DFT results

Calculations on a sheet of BiSbSe3 (+0.75% biaxial strain in its plane) with LDA yield an electron affinity of 5.34 eV.
Calculations on a nanosheet of In5GaSe6 (+0.75% biaxial strain in its plane) with PBEsol (remark: doubtful) yield an electron affinity of 4.47 eV.
Calculations on a nanosheet of ordered W0.5Mo0.5S2 (+2% uniaxial strain in its plane, at right angles to a shortest lattice vector, other dimensions held) with vdW-DF-cx yield an electron affinity of 4.42 eV.
With PBE, we obtain for a nanosheet of InSbSTe2 (remark: doubtful) an electron affinity of 5.32 eV.
With PBE, we obtain for a nanosheet of Bi2Te3 an electron affinity of 4.51 eV.
With optB88-vdW, we obtain for a nanosheet of ZrSSe (+1.5% biaxial strain in its plane) an electron affinity of 5.29 eV.
With PBE+D3, we obtain for a nanosheet of As2Se3 (+1.6% biaxial strain in its plane) an electron affinity of 3.78 eV.
With r2SCAN, we obtain for a sheet of CdZnCl4 an electron affinity of 3.55 eV.
Calculations on a sheet of Sb2Te3 with PBE+D3 yield an electron affinity of 4.09 eV.
With PBEsol, we obtain for a nanosheet of ordered AlTe0.25S0.25Se0.5 (remark: doubtful) an electron affinity of 4.03 eV.
Calculations on a nanosheet of SbAlSeTe2 with PBE (remark: doubtful) yield an electron affinity of 3.98 eV.
Calculations on a nanosheet of GaNbS2Se2 with PBEsol+SOC (remark: doubtful) yield an electron affinity of 5.35 eV.
Calculations on a sheet of Si2AsP (+2% biaxial strain in its plane) with revTPSS (remark: doubtful) yield an electron affinity of 4.09 eV.
Calculations on a nanosheet of ZrSe2 (on the lattice of SnSe2) with AM05 yield an electron affinity of 5.09 eV.
Calculations on a sheet of MoSe2 (-1.2% uniaxial strain in its plane, at right angles to a shortest lattice vector) with HSE03 yield an electron affinity of 3.63 eV.
With PBE, we obtain for a nanosheet of SbP an electron affinity of 3.68 eV.